Computed values

[DFT-r2SCAN] Lu3O24Y13 in C2, no. 5: r2SCAN gap without the coupling = 4.51 eV